Calculated properties

* antiparallel bilayer of GaSe-type AlS on PtS2 with its upper layer shifted 1/6 of the cell's long diagonal from AbC CbbC stacking, sites lettered from the bottom, anions in capitals, strained to a common lattice, AbC AccA is at 1/3: r2SCAN+rVV10 (remark: not checked against measurements) energy relative to AbC AccA stacking 45.49 meV per unit cell, interlayer distance between facing atomic planes 3.491 Å, potential step (top vacuum minus bottom vacuum) 109.4 mV